First-principles data

a collision-limit estimate on ωB97M-V//PBE0-D3(BJ) run on gas-phase reaction Mo(NEt2)5 → Mo(NEt2)4 + NEt2 (remark: not checked against measurements; at the collision or kT/h limit) finished: log10 k∞ (s⁻¹), upper bound, 200 °C = 13.0, log10 k∞ (s⁻¹), upper bound, 300 °C = 13.1, log10 k∞ (s⁻¹), upper bound, 400 °C = 13.1
LDA on r²SCAN+rVV10 geometries run on freestanding (-111)-oriented monoclinic HfO₂ (P21/c) thin film with a thickness of 6 cation layers, 2×1 cell, bare, doped with 2 Al for Hf and 1 O vacancy per 87 Å² cell, dopants in the outermost cation layer (remark: not checked against measurements) finished: Al solution energy referenced to α-Al2O3 and m-HfO₂ = 0.768 eV per Al, dopant-induced shift in the vacuum-level step ΔE_vac (dopant side minus far side) = -0.42 eV
optB88-vdW//rev-vdW-DF2 run on SiF₄ on the (111) surface of iridium (remark: the same calculation in rev-vdW-DF2 missed its lab check) finished: ΔE_ads (negative for stable adsorption) = -0.30 eV, formation energy (gas-phase references: HF, SiH₄, H₂) = -5.66 eV
ωB97M-V//ωB97X-D3(BJ) run on gas-phase dissociative ionization e⁻ + CF3C≡CH → CF3CC + H⁺ + 2 e⁻, parent molecule: 3,3,3-trifluoropropyne finished: 0 K thermochemical limit for the reaction = 19.34 eV
RPBE//r²SCAN+rVV10 run on AlN(10-10) with each surface Al terminated by one F and each surface N by one H, etch step *AlF + *N + HF(g) + H2O(g) → *AlF-F + *N-H + H2O(g) (HF splitting its H-F bond over AlF and N, with H2O as the proton's relay), cell area 0.93 nm² (remark: not checked against measurements; a better way to the gas may need less) finished: maximum energy increase from any state to any later state along the reaction path, counting desorption = 2.99 eV
RPBE//rev-vdW-DF2 run on CHCHCCH* + O* → CHCCHC* + OH* on Ru(10-15) finished: activation barrier with respect to the separately adsorbed reactants = 1.32 eV
rev-vdW-DF2 run on loss of one I atom from adsorbed CoI₂ to the Al/Co-terminated CoAl(110) surface, leaving CoI* and I* (remark: this method puts whole depositions too far uphill; the program warned about an electronic state) finished: ΔEr (each adsorbed species calculated separately) = -0.15 eV
LDA run on h-BN-like Al₀.₈₃Sc₀.₁₇N with 12.5% La substitution on the cation sublattice, layers constrained to be planar, zero stress, one Al₃₄Sc₈La₆N₄₈ special quasirandom structure (SQS) (remark: not checked against measurements) finished: energy above the wurtzite phase = 147.5 meV per formula unit
r²SCAN run on Si(111) with one Si-Cl bond per outermost atom, of which 5.2 per nm² are converted to Si-F, recoil ejection of F from the surface, 1.15 nm² slab at 0 K, F launched along the outward normal from 0.45 Å below the top atom, 1 bond to substrate Si (remark: Bader's method divides the host's own bonds unreliably) finished: mean Bader charge on the bonded Si neighbors before the kick = 0.76 e
RPBE//PBE0-D3(BJ) run on the gas-phase reaction Al(CH3)Cl2 → AlCl + CH3Cl (remark: the same calculation in ωB97M-V missed its lab check on main-group barriers) finished: ΔH‡ at 298 K for one step = 382.3 kJ mol⁻¹
r²SCAN+rVV10 run on SiH3(NMe2) adsorbed on amorphous HfO2 with 6.7 OH per nm², adsorbed without dissociation, 0.84/nm² (remark: one small patch, and a learned potential made the glass) finished: slab deformation energy = 0.22 eV, distortion energy of the adsorbate, E_dist,ads = 0.23 eV, interaction energy between the distorted adsorbate and distorted surface = -1.50 eV, nonlocal dispersion contribution to the adsorption energy = -0.54 eV
HSE06 run on wurtzite ZnO (space group P63mc), vacancy of O next to a vacancy of O, charge +1, spin 1/2, about C1 symmetry (remark: this charge is never the stable one) finished: combined contribution of all oxygen atoms to the net spin magnetisation = 0.30 electrons, combined contribution of all zinc atoms to the net spin magnetisation = 0.70 electrons
B2GP-PLYP-D3(BJ)//ωB97X-D3(BJ) run on the gas-phase dissociative ionization e⁻ + AlCl2(OCH2CF3) → AlCl(OCH2CF3)⁺ (rearranged) + Cl + 2 e⁻ (remark: not checked against measurements) finished: 0 K thermochemical limit for the reaction = 11.63 eV
PBE0-D3(BJ)//ωB97X-D3(BJ) run on the gas-phase ion-pair formation e⁻ + WCl2(OH) → WCl2⁺ + OH⁻ + e⁻ (remark: not checked against measurements) finished: 0 K thermochemical limit for the reaction = 11.20 eV
r²SCAN run on amorphous oxide with a metal composition of In:Ga:Zn = 1:2:1, O atom (bonded to 1 In and 2 Ga; 3.08 Å from the defect) at an O vacancy holding one H (charge +1; as H on metal; the missing O was bonded to 1 In, 2 Ga and 1 Zn; nearest metals Zn at 1.9 Å, In at 2.0 Å, Ga at 2.4 Å, Ga at 2.9 Å and Ga at 3.2 Å) (remark: not checked against measurements; a learned potential made the glass; includes a lasting rearrangement of the glass; without the cell's charged background, about 0.2 eV higher per unit of positive charge; with the core hole its sign may differ) finished: initial-state O 1s core-level binding energy shift relative to the O average in the defect-free film = 0.46 eV, O 1s binding energy shift without final-state effects, relative to the same atom in the absence of the defect = 0.13 eV
transition-state theory on optB88-vdW//r²SCAN+rVV10 (no better than guessing on published processes) run on bare Ru(0001) versus α-cristobalite SiO2(101) with 4.9 Si-H per nm², initial uptake of tricarbonyl(trimethylenemethane)ruthenium with no inhibitor, partial pressure of the precursor: 10 Pa (remark: r2SCAN+rVV10 missed its lab check on sticking probabilities; first steps on ideal surfaces, not a film's selectivity; this approach missed its lab check on selectivity; uptake on H-terminated cristobalite may be too high; uptake on Ru(0001) may be too high) finished: log10 of the uptake rate on Ru(0001) over that on H-terminated cristobalite (150 °C) = 18.9, log10 of the uptake rate on Ru(0001) over that on H-terminated cristobalite (250 °C) = 15.9, log10 of the uptake rate on Ru(0001) over that on H-terminated cristobalite (350 °C) = 13.8
transition-state theory on HSE06-D3(BJ)//r²SCAN+rVV10 run on clean Ge(001) 2×1, reaction PH3(g) → PH2* + H* (dissociative adsorption; PH2 goes to the Ge atom and H to the P atom) at the two atoms of one dimer (bare Ge and bare P), 2.56 nm² supercell (remark: r2SCAN+rVV10 missed its lab check on barriers; its electronic state is in doubt; the adsorbed state is at another site) finished: log10 of the surface reaction rate constant in s⁻¹, starting from the adsorbed state, at 300 °C = 3.3, log10 of the surface reaction rate constant in s⁻¹, starting from the adsorbed state, at 400 °C = 4.7, log10 of the surface reaction rate constant in s⁻¹, starting from the adsorbed state, at 500 °C = 5.7
HSE06+rVV10 on r²SCAN+rVV10 geometries run on one rhodium atom on free-standing monolayer 1H-MoTe₂ with oxygen in place of one tellurium of the upper face, binding site reached from above, in-plane periodic sheet, 63 atoms per cell excluding the adatom finished: highest occupied level relative to vacuum on the atom side = -5.09 eV, lowest unoccupied molecular orbital (LUMO) energy with respect to the vacuum on the atom's side of the sheet = -4.07 eV
HSE06 on r²SCAN geometries run on a-InGaZnO₄ (cooling rate 3 K/ps), Ga atom (neighbours O at 1.82, 1.85 and 1.87 Å; nearest metal Zn at 3.04 Å; 1.8 Å from the defect) with the most spin in its sphere at an O vacancy (charge +1; the missing O was bonded to 1 In and 2 Ga; nearest metals Ga at 1.8 Å, Ga at 2.0 Å, In at 2.5 Å, In at 3.2 Å and Ga at 3.7 Å) (remark: a learned potential made the glass; this form is never the stable one in HSE06) finished: s contribution to the local spin moment in the PAW sphere = 0.054 electrons, np↑ − np↓ within the atomic PAW sphere = 0.078 electrons, spin-up minus spin-down d occupation in the atom's PAW sphere = 0.012 electrons
PBEsol on r²SCAN+rVV10 geometries run on a free-standing (110) film of 4 cation layers cut from non-polar orthorhombic (Pbcn) ZrO2, indexed on a 5.0 × 5.6 × 5.2 Å cell, with 3 H2O taken up on each face per 39 Å² cell (remark: not checked against measurements) finished: parent-crystal ΔE vs. bulk monoclinic (P21/c) = 159.5 meV per cation
r²SCAN+rVV10 run on wz-GaN, (0001) film, +2% biaxial strain, homogeneous polarization switching via the h-BN-like structure (remark: not checked against measurements) finished: switching barrier Eb = 486.6 meV per formula unit
r²SCAN run on a-InGaO (In:Ga = 3:1), Ga atom (bonded to 4 O; 3.44 Å from the defect) at an O vacancy holding two H (charge +2; as one H on metal and a hydroxyl; the missing O was bonded to 2 In and 2 Ga; nearest metals Ga at 2.0 Å, In at 2.2 Å, Ga at 2.2 Å, In at 2.7 Å and Ga at 3.4 Å) (remark: such values missed their lab check; a learned potential made the glass; the sign means little, as η is near 1) finished: nuclear quadrupole coupling constant C_Q of ⁷¹Ga = -14.2 MHz, EFG asymmetry parameter η = 0.98
r²SCAN-D4/SMD//B3LYP-D4 run on aqueous Si(OSiH₃)(OH)₂-OH + HF reaction (Si–O cleavage, SiO₂ cluster model), microsolvated by 3 extra waters, 1 mol/L etchant, associative route, not the most favorable path found (remark: this method missed its lab check) finished: ΔG‡ at 25 °C (maximum rise in G from the reactants or any prior minimum) = 56.3 kJ mol⁻¹
r²SCAN run on amorphous oxide with a metal composition of In:Ga:Zn = 1:1:4, O atom (bonded to 1 In, 1 Ga and 1 Zn; 3.83 Å from the defect) at interstitial H (charge -1; as a hydroxyl; nearest metals Zn at 2.5 Å, Zn at 2.6 Å, In at 2.7 Å, In at 2.8 Å and Zn at 2.9 Å) (remark: such values missed their lab check; a learned potential made the glass; it may ionize in a larger cell; metals trap two of the electrons, and in HSE06 such forms are almost never as stable as charge +1) finished: nuclear quadrupole coupling constant C_Q of ¹⁷O = -3.02 MHz, EFG asymmetry parameter η = 0.53